DFT results

Within hybrid DFT (HSE06), an O vacancy with added SH near the interface of amorphous Al2O3 on amorphous InGaZnO4 (0.6 Å into the amorphous Al2O3 from interface 1) (remark: one site in one model; a metastable level; the glass itself may hold the carrier; the passivant doesn't stay bonded at the defect; this method missed its lab check) is found to have a +3/+2 trap level above the valence band edge of amorphous InGaZnO₄ of 2.61 eV.
Within hybrid DFT (HSE06), O vacancy with added N near the amorphous SiO₂/amorphous InGaZnO₄ interface (model 2) (3.2 Å into the amorphous InGaZnO4 from interface 1) (remark: one site in one model; a metastable level; this method missed its lab check) is found to have a +1/0 trap level above the valence band edge of amorphous InGaZnO₄ of 1.50 eV and a 0/-1 trap level above the valence band edge of amorphous InGaZnO₄ of 0.97 eV.